Computed values

At the PBE0-D3(BJ)//ωB97X-D3(BJ) level, gaseous MoCl4I (name: tetrachloroiodomolybdenum) (remark: not checked against measurements) shows a first vertical ionization energy of 8.96 eV and an adiabatic electron affinity (EA_a) of 4.09 eV. According to HSE06, the point defect Ni_Si in Si (charge +1, spin 1/2, about C3v symmetry, nucleus: Si with 4 Si at 2.35 to 2.36 Å, 5.87 Å from the atom with the most spin, mean of 3 alike) (remark: sensitive to the k-mesh; the isotropic part lacks core polarization) has a smallest-magnitude principal value of the ²⁹Si hyperfine tensor of -9.67 MHz, a ²⁹Si principal hyperfine coupling constant (intermediate in magnitude) of -10.1 MHz and a largest-magnitude principal component of A(²⁹Si) of -22.3 MHz. According to scalar-relativistic r2SCAN, a neutral V atom interacting with a neutral Sr atom in vacuum (lowest electronic state found, positive if the Sr end is positive) has a permanent dipole moment (PDM) at R = 0.6 Å of 2.59 D, a permanent dipole moment (PDM) at R = 0.7 Å of 2.33 D, a permanent dipole moment (PDM) at R = 0.8 Å of 1.34 D, a permanent dipole moment (PDM) at R = 0.9 Å of 0.66 D, a permanent dipole moment (PDM) at R = 1 Å of 0.17 D and a permanent dipole moment (PDM) at R = 1.1 Å of -0.04 D. At the PBEsol on r2SCAN geometries level, substitutional Cu on the B site in tantalum diboride (TaB2) in P6/mmm (remark: not checked against measurements) shows a defect formation energy of dissolved Cu, chemical potentials fixed by bulk Cu and bulk B of 1.09 eV. According to HSE06 on r2SCAN geometries, an O atom (bonded to 1 In and 2 Ga; 2.62 Å from the defect) at interstitial H (charge -1; as H on metal; nearest metals Ga at 1.6 Å, Zn at 2.5 Å, Zn at 2.8 Å, Ga at 3.1 Å and Ga at 3.2 Å) in a-InGaZnO4 (cooling rate 270 K/ps) (remark: such values missed their lab check; a learned potential made the glass; usually not the lowest form at this charge; the sign means little, as η is near 1) has a C_Q(¹⁷O) of 6.16 MHz. According to r2SCAN-D4//ωB97X-D3(BJ), the gas-phase dissociative ionization e⁻ + B(O)Me → BO⁺ + CH3 + 2 e⁻ (remark: not checked against measurements) has a thermochemical threshold Eth(0 K) of 17.88 eV. According to ωB97M-V//ωB97X-D3(BJ), the gas-phase dissociative ionization e⁻ + InH2(NMe2) → InH2 + NMe2⁺ + 2 e⁻ (remark: not checked against measurements; a ground state's spin is unsure; the ion is taken intact, though it has a lower isomer) has a thermochemical threshold Eth(0 K) of 11.52 eV. According to HSE06, wurtzite-type AlN with scandium substituted on 37.5% of the cation sites (stress-free, one quasi-random Al30Sc18N48 cell, single domain) has a 33 component of the piezoelectric stress tensor e of 2.60 C m⁻², a 31 component of the piezoelectric stress tensor e of -0.74 C m⁻², a 15 component of the piezoelectric stress tensor e of -0.23 C m⁻² and an effective e31 of a clamped film of -2.60 C m⁻². According to harmonic transition-state theory on RPBE//rev-vdW-DF2, the elementary step C2H4* → CH2CH* + H* at the N/Ti-terminated (100) surface of TiN has a common logarithm of the rate constant of the back reaction in s⁻¹ per site, at 300 °C and unit coverages of 7.5 and a log10 of the reactive sticking probability at 300 °C of -15.8. According to PBEsol Born charges, the cell's unreacted O-H bonds (18, held in place) around the step O-H* + SiH2Cl2 → O-SiH2Cl* + HCl on hydroxylated α-Al2O3(0001), with 15.3 bridging OH per nm² (1.4 nm² cell) (remark: not checked against measurements; rough, from few k-points) has a total stretching-mode intensity IIR before the reaction step (surface-normal field) of 109 km/mol. At the r2SCAN+rVV10 level, polar orthorhombic (Pca21) Hf0.5Zr0.5O2 with Mg on 3.12% of the cation sites and compensating vacancies on 1.56% of the O sites ((001) film at +2% biaxial strain, one quasi-random Zr16Hf15MgO63 cell, uniform polarization reversal with the polar and spacer layers swapping roles) shows a transition-state volume per cation of 34.59 Å³ and a theoretical bandgap (at the transition state) of 4.12 eV. According to r2SCAN+rVV10, tetrakis(dimethylamido)hafnium adsorbed on a full inhibitor layer of benzenethiol (bound by PhSH → C6H5* + S* + ½ H2; 1.9 per nm²) on Ru(0001) (clean surface) (1.57 nm² cell) has a nearest-neighbour distance from the molecule's Hf to inhibitor S of 3.95 Å, a Δz of the precursor's Hf from the undisturbed layer's top heavy atom, positive above it of 3.4 Å and an adsorbate net charge from Bader analysis of 0.02 e. According to LAK on r2SCAN geometries, an O atom (bonded to 1 In and 3 Zn at 1.91 to 2.15 Å) in amorphous In-Zn oxide (In:Zn = 1:3) (defect-free, quenched sample 1) (remark: such values missed their lab check; a learned potential made the glass) has a C_Q(¹⁷O) of 2.68 MHz. At the r²SCAN level, an O atom (bonded to 3 Ga at 1.83 to 1.97 Å) in amorphous Ga2O3 (defect-free, quenched sample 1) (remark: such values missed their lab check; a learned potential made the glass) shows a C_Q(¹⁷O) of 5.43 MHz and a η (EFG) of 0.40. At the r2SCAN with semicore states level, an In atom (bonded to 5 O at 2.08 to 2.37 Å) in In-Ga-Zn oxide (amorphous, 5:1:3 metal atomic ratio) (defect-free, quenched sample 4) (remark: such values missed their lab check, which had only other elements; a learned potential made the glass) shows a ¹¹⁵In quadrupolar coupling constant C_Q of 187 MHz. According to PBE0-D3(BJ)//ωB97X-D3(BJ), the gas-phase dissociative electron attachment e⁻ + Ta(NtBu)(NH2)2 → Ta(NtBu)(NH2)⁻ + NH2 (remark: not checked against measurements) has a thermochemical threshold Eth(0 K) of 3.81 eV.